Computed values

DFT-PBEsol run on CuNi2Hf3 [P4/mmm] (remark: without LO-TO splitting) finished: top zone-centre optical mode = 162 1/cm
r²SCAN+D3(BJ) run on SiO2 [I-4] finished: static dielectric constant ε0 = 3.6; vs lab value: SiO2 (amorphous): static permittivity 3.9 (298 K)
DFT-PBEsol run on CaLaIrGa [Amm2] finished: bulk modulus B = 64 GPa
mBJ run on rubidium silver bismuth chloride [Fm-3m] finished: hole effective mass (harmonic mean over directions) = 0.485 m₀
DFT-HSE06 run on K3H2F [I4/mmm] finished: calculated bandgap energy = 5.08 eV
PET-OMAD-S (machine-learned potential) run on Al2InP3 [Imm2] finished: mean atomic volume = 21.9 Å³/atom
PET-OMAD-S (machine-learned potential) run on Au3B2 [R-3c] (remark: without LO-TO splitting) finished: top zone-centre optical mode = 863 1/cm
DFT-r2SCAN run on LiKO [F-43m] finished: lowest zone-center optical phonon frequency (negative if imaginary) = 150.6 1/cm
HISS run on TiSiC2 [R3m] (remark: without LO-TO splitting) finished: top zone-centre optical mode = 876 1/cm
DFT-HSE06 run on Ba4Te3O [Pm-3m] finished: C44 = 14.27 GPa, Hill-averaged Poisson ratio = 0.250, longitudinal wave velocity of the polycrystalline aggregate = 3.470 km/s, aggregate shear-wave velocity VS = 2.003 km/s, Debye temperature ΘD from the average sound velocity = 194.3 K
PBEsol+D3 run on TlNa2KBr4 [P2/m] finished: ΔHf = -1.78 eV per atom
r²SCAN-L run on V2Pd [P4/nmm] finished: ΔHf = -0.17 eV per atom
DFT-r2SCAN run on rutile molybdenum(IV) oxide [P42/mnm], applied [110]–[001] shear of +2.4% finished: D(E) averaged from about 0.2 eV below to about 0.2 eV above EF = 0.209 states/eV per atom, spin polarization near EF = 100 %, maximum local spin moment = 1.367 Bohr magnetons, elastic strain energy = 2.144 meV/atom, shear stress τ = 2.508 GPa
PET-OMat-S (machine-learned potential) run on Zn3LaCd2 [P6/mmm] finished: ΔHf = -0.21 eV per atom
MACE-MPA-0 (machine-learned potential) run on Zr3SiSe [Cmcm], under biaxial strain of +0.8% in the (001) plane finished: mean atomic volume = 20.7 Å³/atom
DFT-r2SCAN run on BiLuO3 [R3c] finished: a = 5.955 Å, lattice constant c = 14.90 Å, D_calc = 9.407 g/cc, mean nearest-neighbor separation = 2.180 Å, average bond length from Bi to its 6 closest atoms = 2.424 Å
vdW-DF-C09 run on ZrTiGe [I4/mmm] (remark: doubtful: it includes the strain energy of another functional's geometry) finished: ΔHf = -0.53 eV per atom
DFT-PBEsol run on BiAuRbCs [Ama2] finished: CBM effective mass = 0.21 m₀
DFT-HSE06 run on Ga4CuIr [I422] finished: calculated bandgap energy = 0.00 eV
DFT-PBEsol run on Na2LaBiS4 [P2/m] finished: static dielectric constant ε0 = 27.8
RS-DDH run on NiAs-type MgTe [P63/mmc] finished: calculated bandgap energy = 1.56 eV; vs lab value: MgTe (phase not stated): band gap 3.5 eV (approximate value)
PET-OMAD-S (machine-learned potential) run on RbMgRhCl6 [P312] finished: ΔHf = -1.40 eV per atom
N12 run on Al2ScYGe2 [Pm] finished: calculated bandgap energy = 0.00 eV
DFT-r2SCAN run on BaSrAl2Ga2O8 [P-3] finished: mean atomic volume = 14.1 Å³/atom
TM run on Cu2Sb-type MnAlGe [P4/nmm] finished: magnetization M = 0.70 Bohr magnetons per atom; vs lab value: saturation moment per atom 0.567 μB (Cu2Sb type, spontaneous moment)
DFT-r2SCAN run on Mn2LuO6 [P-31m] finished: D(E) averaged from about 0.2 eV below to about 0.2 eV above EF = 0.484 states/eV per atom, spin polarization near EF = 100 %, Hill shear modulus = 79.65 GPa, VRH Young's modulus = 208.3 GPa, C11 = 319.9 GPa, C12 = 151.1 GPa
WC run on AgTi3 [Pm-3n] finished: D(E) averaged from about 0.2 eV below to about 0.2 eV above EF = 1.249 states/eV per atom
DFT (LDA) run on HgN2 [C2/m] (remark: doubtful: it includes the strain energy of another functional's geometry) finished: ΔHf = 0.12 eV per atom
DFT-r2SCAN run on CuLaO2 [P63/mmc], under biaxial strain of +1% in the (0001) plane finished: ε⊥ (normal to the (0001) plane) = -0.742 %
DFT (LDA) run on MoCaS4 [I41/a] finished: lowest zone-center optical phonon frequency (negative if imaginary) = 22.34 1/cm
HSEsol+SOC run on PbLa2SnO6 [R3] finished: lowest zone-center optical phonon frequency (negative if imaginary) = 86.75 1/cm
DFT (LDA) run on Ga2Al2As3Sb [Cmm2] (remark: without LO-TO splitting) finished: top zone-centre optical mode = 362 1/cm